{"compound": "Ir1 Ni3 Ru4", "space_group": "Fmm2", "system": "-1% (010) biaxial strain", "method": "DFT (PBEsol)", "DOS within ~0.2 eV of E_F [states/eV per atom]": 1.296, "ΔE vs. the undeformed cell [meV/atom]": 4.754, "mean in-plane stress (negative in compression) [GPa]": -5.709}
{"compound": "In2 P1 Sb1", "space_group": "R3m", "method": "rSCAN", "DOS within ~0.2 eV of E_F [states/eV per atom]": 0.025}
{"compound": "Pt1 Si1 Ta1", "space_group": "F-43m", "method": "DFT (PBEsol)", "DOS within ~0.2 eV of E_F [states/eV per atom]": 1.163, "Fermi-surface average of v_F [10⁵ m/s]": 2.674}
{"compound": "K1 O3 W1", "space_group": "Pm-3m", "method": "r2SCAN+D3(BJ)", "DOS within ~0.2 eV of E_F [states/eV per atom]": 0.199}
{"compound": "rock-salt SiC", "space_group": "Fm-3m", "method": "PBE+D3(BJ)", "DOS within ~0.2 eV of E_F [states/eV per atom]": 0.134, "relative total energy (P63mc phase taken as zero) [meV/atom]": 665.9}
{"compound": "Pd1 Se1", "space_group": "P63mc", "method": "DFT (PBE)", "DOS within ~0.2 eV of E_F [states/eV per atom]": 0.922, "Fermi-surface average of v_F [10⁵ m/s]": 3.959, "relative total energy (P42/m phase taken as zero) [meV/atom]": 225.5}
{"compound": "CaPd2As2", "space_group": "I4/mmm", "system": "-3% biaxial strain in the (001) plane", "method": "DFT-LDA", "DOS within ~0.2 eV of E_F [states/eV per atom]": 0.439}
{"compound": "MnFe2Ni3", "space_group": "P4/mmm", "system": "+0.5% biaxial strain in the (001) plane", "method": "rSCAN", "DOS within ~0.2 eV of E_F [states/eV per atom]": 0.541, "spin polarization around the Fermi energy [%]": -42.87, "maximum atom-resolved spin moment [μ_B]": 3.429}